First-principles data

rhombohedral BaTiO3 (space group R3m), Ag_{i} center by r2SCAN meta-GGA => minimum Ag–O interatomic distance in charge state +3 1.98 angstrom, minimum Ag–O interatomic distance in charge state +2 2.09 angstrom, minimum Ag–O interatomic distance in charge state +1 2.10 angstrom
zircon-type HfSiO4, Ag_{i} center by r2SCAN meta-GGA => minimum Ag–O interatomic distance in charge state +3 1.94 angstrom, minimum Ag–O interatomic distance in charge state +2 2.02 angstrom, minimum Ag–O interatomic distance in charge state +1 2.13 angstrom, minimum Ag–O interatomic distance in charge state -1 2.26 angstrom